Simulation summary

1. Sr2FeReO6 in C2/m: r2SCAN+U net spin moment 0.30 Bohr magnetons per atom; vs observed: Sr2FeReO6 (double perovskite, I4/m): saturation moment per atom 0.27 μB